A surface Ni atom (bonded to 4 Si, and to I of the adsorbate; 0.2 Å above the adsorbate-free surface's top heavy atom; one of 2 alike) beside reacted HfI4 (split into HfI2 (on Ni and Si), I (on Ni) and I (on Si)) on bare, unpassivated NiSi(010) (space group No. 62, Pnma setting, b shortest) (adsorbed at a surface density of 0.89 × 10¹⁴ per cm²) was studied in r2SCAN on r2SCAN+rVV10 geometries (remark: the thin slab distorts; the surface is metastable, as it has a lower form; other products may be lower), where its Bader charge on Ni in the ground state equals -0.43 e and its net Bader charge of the core-ionized nickel atom, core-hole charge included equals -0.04 e.